DFT results

formula	space group	theory	result
orthorhombic LaPdPt4	Cmmm	GGA-PBEsol	mean distance from Pt to its 6 nearest neighbours 2.680 Å
orthorhombic LaPt4Zn	Cmmm	GGA-PBEsol	mean distance from Pt to its 6 nearest neighbours 2.677 Å
monoclinic Pt2S3Se3Sn2Te2	Pm	GGA-PBEsol	mean distance from Pt to its 6 nearest neighbours 2.524 Å; mean distance from Sn to its 6 nearest neighbours 2.713 Å